Calculated properties

At the PBE level, AgAuCuIn (space group Pmm2) (1 + 1 superlattice) shows a DOS within ~0.4 eV of EF of 0.296 states/eV per atom.
At the PBEsol+D3(BJ) level, InAlSbAs (space group P3m1) (2 + 2 superlattice) shows a DOS within ~0.4 eV of EF of 0.048 states/eV per atom.
According to rev-vdW-DF2, MnSSe (space group P2/m) has a magnetization M of 0.90 μB per atom.
At the PBE level, Ta4MoWCo2 (space group P4/mmm) (1 + 1 superlattice) shows an E_f of -0.11 eV atom⁻¹.